Within DFT (r2SCAN), orthorhombic Fe<sub>2</sub>ZrO<sub>5</sub> [Cmcm] is found to have an a of 3.794 Å, a b lattice parameter of 10.07 Å and a lattice parameter c of 10.38 Å.

A substitutional Sb impurity at the S site (site 2 of 3) in orthorhombic Cu<sub>3</sub>PS<sub>4</sub> [Pmn2<sub>1</sub>] (3.12% Sb) was studied in DFT (r2SCAN), where its a equals 7.223 Å, its b lattice parameter equals 6.326 Å, its lattice parameter c equals 6.080 Å, its mean dopant–neighbour distance over the 4 closest atoms equals 2.479 Å and its atomic volume change ΔΩ/Ω<sub>0</sub> equals 1.295 %.

A substitutional Sr impurity at the Hf site in 1T-HfTe<sub>2</sub> (1 in 9) was studied in r2SCAN+D3(BJ), where its a equals 4.038 Å, its lattice parameter c equals 6.694 Å, its mean dopant–neighbour distance over the 6 closest atoms equals 3.150 Å and its atomic volume change ΔΩ/Ω<sub>0</sub> equals 2.177 %.

A substitutional Hg impurity at the Cu site in orthorhombic Cu<sub>2</sub>SnTe<sub>3</sub> [Imm2] (1 in 10) was studied in DFT (r2SCAN), where its a equals 4.439 Å, its b lattice parameter equals 13.06 Å, its lattice parameter c equals 6.116 Å, its mean dopant–neighbour distance over the 4 closest atoms equals 2.847 Å and its atomic volume change ΔΩ/Ω<sub>0</sub> equals 2.949 %.

A substitutional Sb impurity at the Si site (site 6 of 14) in triclinic GeSi<sub>7</sub> [P1] (1 in 28) was studied in DFT (r2SCAN), where its a equals 3.892 Å, its b lattice parameter equals 8.696 Å, its lattice parameter c equals 10.27 Å, its mean dopant–neighbour distance over the 4 closest atoms equals 2.587 Å and its atomic volume change ΔΩ/Ω<sub>0</sub> equals 1.521 %.

A substitutional Ba impurity at the La site in orthorhombic La<sub>2</sub>CuO<sub>4</sub> (1 in 8) was studied in DFT (r2SCAN), where its a equals 5.326 Å, its b lattice parameter equals 13.32 Å, its lattice parameter c equals 5.378 Å, its mean dopant–neighbour distance over the 8 closest atoms equals 2.771 Å and its atomic volume change ΔΩ/Ω<sub>0</sub> equals 0.079 %.

trigonal CrMoCN [P3m1] was studied in DFT (PBEsol), where its a equals 2.782 Å, its lattice parameter c equals 5.399 Å, its mass density equals 7.983 g/cm3, its avg. NN distance r<sub>NN</sub> equals 2.066 Å and its shortest interatomic distance equals 2.030 Å.

tetragonal PdNiGa [P4/nmm] was studied in DFT (r2SCAN), where its a equals 3.533 Å and its lattice parameter c equals 6.423 Å.

Within DFT (r2SCAN), a substitutional Sn impurity at the vanadium site in tetragonal Hf<sub>2</sub>VIn [P4/mmm] (1 in 8) is found to have an a of 3.402 Å, a lattice parameter c of 6.932 Å, a mean dopant–neighbour distance over the 8 closest atoms of 2.943 Å and an atomic volume change ΔΩ/Ω<sub>0</sub> of 1.937 %.

Within DFT (r2SCAN), monoclinic Ru<sub>2</sub>As<sub>3</sub>P [Pm] is found to have an a of 5.360 Å, a b lattice parameter of 2.973 Å and a lattice parameter c of 6.130 Å.

A substitutional Si impurity at the C site in tetragonal ScMnFe<sub>2</sub>C [P4/mmm] (1 in 8) was studied in DFT (PBEsol), where its a equals 3.856 Å, its lattice parameter c equals 3.843 Å, its mean dopant–neighbour distance over the 6 closest atoms equals 2.108 Å and its atomic volume change ΔΩ/Ω<sub>0</sub> equals 3.940 %.

A substitutional Se impurity at the As site (site 1 of 2) in orthorhombic Y<sub>4</sub>As<sub>3</sub>Sb [Cmmm] (1 in 12) was studied in DFT (r2SCAN), where its a equals 8.377 Å, its b lattice parameter equals 11.85 Å, its lattice parameter c equals 4.183 Å, its mean dopant–neighbour distance over the 6 closest atoms equals 2.948 Å and its atomic volume change ΔΩ/Ω<sub>0</sub> equals -0.155 %.